Ca3NBr3 in P21/m by r2SCAN+rVV10 => formation energy from the elements -1.93 eV atom⁻¹
niobium sulfide NbS in P-6m2 by r2SCAN => formation energy from the elements -1.07 eV atom⁻¹